Computed values

[DFT (r2SCAN)] Ti substituting for Cu at the (112)[1-10] symmetric tilt grain boundary in θ-CuAl2, substituting on the most open Cu site, one solute atom per 0.83 nm² (remark: not checked against measurements): segregation energy from a substitutional site in bulk CuAl2 (negative if bound) = -1.16 eV